At the r2SCAN meta-GGA level, Al3 Pd2 Sc1 in No. 191 shows an average volume per atom of 17 Å³ per atom.
According to GGA-PBEsol, Ta5NbAs2P4 in P1 has an incompressibility of 206 GPa.
At the HSE06 hybrid DFT level, Hf1 N6 Zr5 in No. 187 shows a calculated band-gap energy of 0.0 eV.
According to GGA-PBEsol, Ni6GeSi2 in P-62m (remark: without LO-TO splitting) has a highest-frequency Γ mode without LO–TO splitting of 397 cm-1.